{"formula": "monoclinic V6C5", "sg": "#12", "xc": "r2SCAN meta-GGA", "mean distance d_avg of the 5 nearest atoms from the V site [Å]": 2.048}